C10H6Ga2F4N4 in C2/m
functional: HISS
remark: doubtful
hole mass (harmonic mean over directions): 2.777 m_e